HfTaSe3Te (P3m1) | vdW-DF | DOS within ~0.2 eV of E$_{F}$: 0.490 states/eV per atom
GeSiC$_{3}$ (Imm2), at 7.5 GPa | DFT-PBEsol | DOS within ~0.2 eV of E$_{F}$: 0.076 states/eV per atom
ZrNb$_{2}$SiC$_{4}$ (P3m1) | HSE12s | DOS within ~0.2 eV of E$_{F}$: 0.134 states/eV per atom
L10 AuCu, -4.5% equibiaxial strain in (100), other strain components zero | DFT-PBEsol | DOS within ~0.2 eV of E$_{F}$: 0.265 states/eV per atom | mean Fermi speed: 11.51 10⁵ m/s | E$_{strain}$: 82.91 meV atom⁻¹ | avg. in-plane stress (+ = tension): -21.74 GPa
Hf$_{4}$CrC$_{2}$N$_{3}$ (I4mm) | DFT-r2SCAN (remark: not the ground state) | DOS within ~0.2 eV of E$_{F}$: 0.227 states/eV per atom | spin polarisation of the electronic states near the Fermi level: 7.48 % | largest local magnetic moment (spin contribution): 2.645 Bohr magnetons
Zr$_{3}$Au$_{2}$In (P4/mmm) | DFT (LDA) | DOS within ~0.2 eV of E$_{F}$: 0.830 states/eV per atom
YPdAl$_{5}$ (P4/mmm) | r2SCAN+D3(BJ)-ATM | DOS within ~0.2 eV of E$_{F}$: 0.284 states/eV per atom
Ta$_{8}$Pt (I4/mmm) | DFT-r2SCAN | DOS within ~0.2 eV of E$_{F}$: 0.672 states/eV per atom
Ba$_{2}$PtNiS$_{6}$ (Fm-3m), at 2 GPa | TM | DOS within ~0.2 eV of E$_{F}$: 1.030 states/eV per atom
LaAgS (P4/nmm) | DFT-PBEsol | DOS within ~0.2 eV of E$_{F}$: 0.178 states/eV per atom
Sn$_{2}$Si$_{2}$CGe$_{3}$ (Cmm2) | vdW-DF-C09 | DOS within ~0.2 eV of E$_{F}$: 0.139 states/eV per atom
Pt$_{2}$Li$_{3}$ (I4/mmm) | OFR2 | DOS within ~0.2 eV of E$_{F}$: 0.376 states/eV per atom